4H-SiC [P6_3mc], point defect O_C, 4H polytype, charge +1, Cs symmetry
functional: PBEsol at r2SCAN's lattice
mean distance from O to 3 Si neighbours (for the defect's O): 1.893 Å